[r²SCAN] SrTb2O4 [Pnma], at 300 K: median heat-carrier speed in the most thermally conductive direction = 2.0 km/s, median phonon scattering time for heat-carrying modes in the direction of best heat conduction = 4.9 ps
[r²SCAN] AsPO5 [P2_12_12_1]: rms vibrational amplitude of arsenic along a single axis at T = 298 K = 0.054 Å, rms vibrational amplitude of phosphorus along a single axis at T = 298 K = 0.057 Å, rms vibrational amplitude of oxygen along a single axis at T = 298 K = 0.077 Å
[r²SCAN] LaYO2(O2) [Cm]: piezoelectric stress coefficient e33 maximized over crystal orientation = 0.37 C/m², piezoelectric coefficient d33 maximized over crystal orientation = 4.2 pC/N, largest shear piezoelectric strain coefficient = 5.9 pC/N, magnitude of dh = 0.8 pC/N, effective g33 along the optimum direction = 30.4 mV m/N, max. coupling kt² = 0.5 %
[r²SCAN] LiAlSi [F-43m]: centre of the most intense infrared absorption band = 375 1/cm, integrated molar absorption coefficient of the strongest IR band = 1404 km/mol, total integrated IR intensity = 1449 km/mol, ωLO,max = 419 1/cm
[r²SCAN+rVV10] Ag2ZnGeTe4 [I-4]: rms displacement of Te along c at 298 K = 0.137 Å, u_rms of Te perpendicular to c at 298 K = 0.127 Å
[HSE06 + SOC] Mg2SeS [R-3m], conduction-band electrons: thermopower S with 1e+18 carriers/cm³ at 600 K = -532 μV K⁻¹, thermopower S with 1e+19 carriers/cm³ at 600 K = -335 μV K⁻¹, thermopower S with 1e+20 carriers/cm³ at 600 K = -154 μV K⁻¹, thermopower S with 1e+21 carriers/cm³ at 600 K = -43 μV K⁻¹
[r²SCAN+U] calcium ferrite [Pnma], temperature: 300 K: median free path of the heat carriers = 26 nm, median heat-carrier speed = 3.9 km/s, median phonon scattering time for heat-carrying modes = 5.5 ps
[r²SCAN] Li8GeO6 [P63cm]: C11 = 153 GPa, C12 = 46.9 GPa, C13 = 46.5 GPa, C33 = 148 GPa, C44 = 63.5 GPa